Simulation summary

## CaZrO3 (P3m1, #156), (0001) in-plane biaxial strain of -2%
GW (G0W0@PBE) results
calculated bandgap: 5.33 eV